First-principles data

[RPBE//r²SCAN+rVV10] bare α-Al2O3(0001), reaction SiH4 → SiH3* + H* (dissociative adsorption), A_cell = 1.37 nm² (remark: not checked against measurements; other bonds change too): product energy relative to the isolated reactants = -1.45 eV
[rev-vdW-DF2] (101)-oriented alpha-cristobalite SiO2 with 4.9 Q3 Si-OH surface sites per nm², band of the bend of OH bonded to Si (mixed with the torsion of OH bonded to Si; the lower in wavenumber of 2 such; one mode per cell) at the reacting site after the step O-HfI3* + NH3 → O-HfI2(NH2)* + HI (earlier: HfI4 binds at O-H and loses I as HI), 1.6 nm² per periodic cell (remark: such values missed their lab check in r2SCAN+rVV10; the product may have lower forms): harmonic vibrational wavenumber ν̃ = 848 cm⁻¹
[ωB97M-V//ωB97X-D3(BJ)] gaseous Co(NH2)Cp: spin multiplicity of the ground state = 4
[LAK ΔSCF on r²SCAN geometries] a-InGaZnO (In:Ga:Zn = 1:3:2), Ga atom (with a share of the trapped electrons; neighbours O at 1.87, 1.90 and 1.94 Å; nearest metal Ga at 2.66 Å; 1.6 Å from the defect) at an O vacancy (charge 0; the missing O was bonded to 2 Ga and 1 Zn; nearest metals Ga at 1.5 Å, Ga at 1.6 Å, Zn at 1.9 Å, Ga at 3.5 Å and Zn at 3.5 Å) (remark: not checked against measurements; a learned potential made the glass): Ga 2p XPS binding energy shift vs. the mean over Ga atoms in the defect-free film = 0.23 eV
[HSE06 ΔSCF on r²SCAN+rVV10 geometries] bare (0001) face of beta-Si3N4, C atom (in C3H9Si; bonded to 3 H and Si; C-Si 1.87 Å) of the adsorbed product of the step SiMe3(NMe2) → SiMe3* + NMe2*, θ = 0.67 nm⁻² (remark: not checked against measurements; the surface is metastable, as it has a lower form; the product may have lower forms): shift in carbon 1s binding energy from its value for C bonded to 3 H and one Si in N,N-dimethyltrimethylsilylamine vapour = 0.09 eV
[DFT (r2SCAN)] clean Al(110) + 6.7 Cl/nm², recoil ejection of Al from the surface, kick along the outward normal to Al, 7 Al-Al and 2 Al-Cl bonds to the surface, 2.08 Å below the highest atom, 0.90 nm² cell at 0 K (remark: this method missed its lab check on differences between elements' cohesive energies): unrelaxed removal energy of neutral Al (all atoms fixed) = 4.22 eV
[DFT (r2SCAN)] rhombohedral perovskite LaAlO3, N_O, spin state with total moment 1 μB for defect charge +2 and 2 μB for defect charge +1, metastable form of the defect at charge +1 (remark: one charge is never the lowest (negative U); a lower electronic state was found; from an extrapolated curve; such values missed their lab check): Franck–Condon shift d_FC in charge state +1, from the geometry of charge state +2 = 1.12 eV, mean number of phonons emitted (Huang–Rhys factor) on relaxing in charge state +1 from the charge +2 geometry = 43
[G0W0@ωB97X-D3(BJ)//ωB97X-D3(BJ)] gaseous SbH2(OtBu), name: (tert-butoxo)dihydridoantimony (remark: not checked against measurements): binding energy of occupied level 8, counted from the highest, with levels of like energy grouped = 13.2 eV, binding energy of occupied level 9, counted from the highest, with levels of like energy grouped = 14.1 eV, binding energy of occupied level 10, counted from the highest, with levels of like energy grouped = 15.4 eV, binding energy of occupied level 11, counted from the highest, with levels of like energy grouped = 15.9 eV, binding energy of occupied level 12, counted from the highest, with levels of like energy grouped = 17.5 eV, binding energy of occupied level 13, counted from the highest, with levels of like energy grouped = 19.2 eV
[r²SCAN+rVV10] BaF2 (111) surface, reaction Ba(CH3)* + F* + CH4(g) → Ba(CH3)2* + HF(g) at a top Ba atom (originally bonded to 7 F), 1.48 nm² slab cell (remark: not checked against measurements): reaction energy of ligand uptake = 3.19 eV
[r²SCAN+rVV10] orthorhombic antipolar ZrO2 (space group No. 61, Pbca) containing yttrium on 12.5% of its cation sites and charge-balancing oxygen vacancies on 3.12% of its O sites, polar-phase (001) in-plane lattice, ε_∥ = -2%, this phase in its lowest-energy epitaxial orientation, single quasirandom Zr28Y4O62 supercell (remark: not checked against measurements): pseudocubic short-axis length = 4.999 Å, intermediate axis length of the pseudocubic unit cell = 5.177 Å, longest cell edge in the pseudocubic setting = 5.299 Å
[RPBE on rescaled rev-vdW-DF2 geometries] inward diffusion of S at the Ru(10-11) surface, 1.5 S atoms/nm², from its most stable site on the surface to that 2.15 to 4.3 Å deep (remark: not checked against measurements; the saddle leads to a state with a displaced host atom): overall ΔE‡ (no ZPE correction) = 5.74 eV
[HISS] zinc blende ZnSe in F-43m, no. 216, As_Se, spin-polarized, total moment 1 μB at charge state 0 and 0 μB at charge state -1 (remark: such values missed their lab check): luminescence band width at 0 K for capture of an electron by the defect with charge 0 = 0.28 eV
[PBEsol on rescaled r²SCAN geometries] molybdenum silicide (Mo3Si) in Pm-3n, no. 223, one Ar atom captured by the Si monovacancy, 12 Mo neighboring Ar, counting the cost of forming the Si vacancy, chemical potentials from gas-phase Ar and elemental Si (remark: not checked against measurements): heat of solution without zero-point correction = 10.31 eV, solution energy with zero-point vibrational energy (ZPVE) evaluated at the r2SCAN level = 10.33 eV
[RPBE//rev-vdW-DF2] reaction ZrCpCl3* → ZrCl3* + (Cp)* on Al-terminated D023-ZrAl3(110) (remark: DFT didn't follow the whole path): activation energy from the adsorbed reactant = 1.19 eV, E_TS relative to the gas-phase reactant = 1.04 eV
[PBE0-D3(BJ)/SMD//B3LYP-D4] the aqueous cleavage of the Ge-O bond of Ge(GeH3)(OH)2-OGeH3 (a cluster model of germanium's native oxide) by F⁻, 3 further explicit waters, etchant at 1 mol/L, associative path (remark: this method missed its lab check): Δ‡G at 25 °C (greatest increase from the reactants or any preceding local minimum) = 73.8 kJ/mol, decadic logarithm of the Eyring–Polanyi rate per bond in s⁻¹ at 25 °C with etchant at 1 mol dm⁻³ = -0.1
[PBEsol on rescaled r²SCAN geometries] iridium silicide (IrSi) in Pnma, no. 62, freestanding nanowire (growth direction [010], diameter 1.05 nm), 20-atom Ir10Si10 repeat unit (remark: functionals differ widely on its moments; its moments gain little, and may vanish with more k-points): N(E_F) = 0.632 states/(eV atom)
[LC-ωPBE-D3(BJ)/SMD//B3LYP-D4] the aqueous cleavage of the Zr-O bond of Zr(OSiH3)2(OH)-OSiH3 (a cluster model of a silicate of Zr) by H3PO4, 3 further explicit waters, etchant at 1 mol/L, a path on which the metal first binds the new group (remark: this method missed its lab check; in ωB97M-V/SMD it lies below a neighboring minimum, so is no barrier from that side; includes the metal's uptake of water; the metal may hold too few waters; forms with a further bridge, which can be much lower, were left out): Gibbs energy ΔG of transition state 2 (transfer of hydrogen) relative to the infinitely separated reactants at 25 °C = -50.9 kJ/mol
[r²SCAN+rVV10] Ni adatom on freestanding monolayer 2H-WSe2 under 4% biaxial tensile strain: stable defect charge q (E_F = midgap) = 0.00 e
[r²SCAN+rVV10 with HSE06 band edges] Al2SbAs in P-4m2, Si on Sb's site, an ordered alloy (remark: this method missed its lab check): maximum stable charge state = 0.00 e, lowest thermodynamically stable charge state = -1 e
[hybrid DFT (HSE06)] V_P near the interface of an Al2O3 layer on the In-terminated InP(001) surface, 7.9 Å into the InP from interface 2, the lower cation-terminated (001) face of InP against Al2O3, at a site bonded to 4 In (remark: one site in one model; shallow levels aren't counted): thermodynamically stable charge state for E_F at the InP valence band maximum = 3 e, stable charge q at the InP conduction-band edge Fermi level position = -1 e
[ωB97X-D3(BJ)] the gas-phase insertion Si(CH3)3(N(CH3)2) + SiHCl → CH3N(CH3)Si(CH3)2SiHClCH3: change in entropy from reactants to products at 298 K and 1 bar = -168.7 J/(mol K), ZPE contribution to the enthalpy of reaction = 11.1 kJ/mol
[harmonic transition-state theory on r²SCAN+rVV10//rev-vdW-DF2] the reaction HCOOH* → HCO* + OH* on Mo(321) precovered with 7.2 Cl per nm², 1.11 nm² cell (remark: the same calculation in rev-vdW-DF2 missed its lab check on clean surfaces' barriers): lg(k_rev/s⁻¹) at 300 °C, site-normalised, unit coverages = -5.8
[DFT (r2SCAN)] monoclinic ZrO2 in P21/c, no. 14, Se_O, 4-coordinate O site, mean O–Zr bond length 2.21 Å, spin-only moments 0 μB (charge +6) and 1 μB (charge +5), charge +6 in a higher-lying local minimum (remark: it has rearranged away from the named sites; one charge is never the lowest (negative U); an unsure charge correction; the host also self-traps holes; such energies were too low in their lab check): E_abs for hole photoemission to the valence band from q = +6 (vertical) = 2.94 eV
[hybrid DFT (HSE06)] Si vacancy near the interface of SiO2 on the polar faces of 4H-SiC (model 3), Si-face 4H-SiC (0001) with SiO2, interface 1, site 0.6 Å inside the 4H-SiC bonded to 3 C atoms and 1 O atoms (remark: one site in one model; a metastable level; the defect moves or rebonds away from this site; includes a wider rearrangement of the stack; this method missed its lab check): ε(0/-1) − E_VBM, 4H-SiC = 2.42 eV, depth of the 0/-1 charge transition level below the conduction band edge of 4H-SiC = 0.71 eV, ε(0/-1) − E_VBM, a-SiO2 = 4.94 eV, separation between the amorphous SiO2 conduction-band edge and the 0/-1 trap level, E_C − E_t = 2.53 eV